{"formula": "amorphous InGaZnO4 of low density (5.24 g/cm³)", "case": "O atom (neighbours Ga at 1.75 Å (which has 3 O), Ga at 1.90 Å (4 O), Zn at 1.96 Å (4 O); 2.95 Å from the defect) at an O vacancy (charge +2; the missing O was bonded to 2 In and 1 Ga; nearest metals In at 2.4 Å, Ga at 2.5 Å, In at 2.6 Å, Ga at 3.2 Å and In at 3.4 Å)", "xc": "r2SCAN", "remark": "not checked against measurements; a learned potential made the glass; without the cell's charged background, about 0.2 eV higher per unit of positive charge; with the core hole its sign may differ", "O 1s BE shift (initial state only) vs. mean O BE of the defect-free film [eV]": 1.11, "O 1s binding energy shift in the initial-state approximation, relative to the same atom without the defect [eV]": 1.18}